DFT results

[DFT (r2SCAN)] Sn8PbGe (P4/m) (remark: doubtful: the cell and its end members may not have kept one structure): energy of mixing from Sn4Pb and Sn4Ge in the I4/m structure = 5.950 meV/atom